First-principles data

Ag2Bi2ZrO4Se2 (I4/mmm), +1.5% biaxial strain in the (001) plane by DFT-PBEsol → hole mass (harmonic mean over directions) 0.584 m_e, median energy of the optical transitions 3.879 eV, energy relative to the unstrained cell 5.493 meV/atom, mean in-plane stress, positive in tension 3.718 GPa
barium dititanate (Pnma, no. 62), (100) plane strained biaxially by -0.75% by DFT-r2SCAN → hole mass (harmonic mean over directions) 3.440 m_e, energy relative to the unstrained cell 1.063 meV/atom, mean in-plane stress, positive in tension -1.544 GPa
Cd1 Cs1 Fe1 H6 Rb1 (P3m1, no. 156) by N12-SX (remark: doubtful) → hole mass (harmonic mean over directions) 9.320 m_e
Mg2Pb5S5Se2 (Cm) by DFT-PBEsol → hole mass (harmonic mean over directions) 0.255 m_e, median energy of the optical transitions 3.224 eV
Sn2GeS6 (R-3), at 3 GPa by r2SCAN+rVV10 → hole mass (harmonic mean over directions) 0.648 m_e
Mg1 Pb1 Se3 Zn1 (P6_3mc, no. 186), at a pressure of 6 GPa by vdW-DF-cx → hole mass (harmonic mean over directions) 0.529 m_e
aluminum selenide (I4_1md, no. 109) by mBJ+SOC → hole mass (harmonic mean over directions) 0.799 m_e
Ag1 Cu3 Te4 Ti1 (I222, no. 23), (001) plane strained biaxially by -0.8% by DFT-PBEsol (remark: doubtful) → hole mass (harmonic mean over directions) 0.973 m_e
Ba4 Ge3 N8 Si1 (P-4, no. 81) by DFT-PBEsol → hole mass (harmonic mean over directions) 1.119 m_e
ordered GeS0.75Te0.25 (Amm2, no. 38) by DFT-r2SCAN (remark: doubtful: the gap is so narrow that the bands may be inverted) → hole mass (harmonic mean over directions) 0.222 m_e
Cd3 Se3 Te1 Zn1 (R3m, no. 160) by GLLB-SC → hole mass (harmonic mean over directions) 0.238 m_e
ordered Mg0.25Zn0.75Se (P3m1, no. 156), same cell size and shape as MgZn3S4 by vdW-DF-cx → hole mass (harmonic mean over directions) 0.364 m_e
NaAgSe (Cmme), on the lattice of NaAgS by DFT-r2SCAN → hole mass (harmonic mean over directions) 0.774 m_e
C6H10Se6 (C2, no. 5), at a pressure of 6 GPa by r2SCAN+D4 → hole mass (harmonic mean over directions) 2.340 m_e
lithium orthotantalate (Pmn2_1, no. 31), at a pressure of 7.5 GPa by GLLB-SC (remark: doubtful) → hole mass (harmonic mean over directions) 2.502 m_e
Ba1 Bi2 S4 (Cmcm, no. 63) by DFT-PBEsol (remark: doubtful) → hole mass (harmonic mean over directions) 0.355 m_e